Calculated properties

Within AM05, Fe2Te3Tl [Cmcm] (spins parallel) is found to have a net magnetic moment μ of 0.6 μ_B/atom.

Cl6CsMnY [P-31m] was studied in BLYP, where its net magnetic moment μ equals 0.6 μ_B/atom.

HfIr2Mn [Fm-3m] was studied in DFT-PBEsol, where its net magnetic moment μ equals 1.2 μ_B/atom.

Mn2N (dimanganese nitride) [P-31m] (spins up-up-down) was studied in PBEsol+SOC, where its net magnetic moment μ equals 0.4 μ_B/atom.